Calculated properties

We ran DFT (r2SCAN) on Ag at the coincidence heterointerface of Rh(111) on Si-terminated 3C-SiC(111) (ground-state solute site, one solute per 0.75 nm² of interface, lattice-matched at 4:3 surface cells with a 30° twist, SiC strained by 0.7% and 0.7%) (remark: an idealized interface, with no sites tried inside the SiC) and found that its shortest Ag–Rh interatomic distance involving the solute is 2.69 Å, its shortest Ag–C interatomic distance involving the solute is 2.71 Å, its shortest Ag–Si interatomic distance involving the solute is 2.82 Å, its Bader charge of the Ag solute is 0.06 e, its Hirshfeld-partitioned magnetic moment of solute Ag is 0.00 μ_B and its Voronoi cell volume of the Ag solute is 14.6 Å³.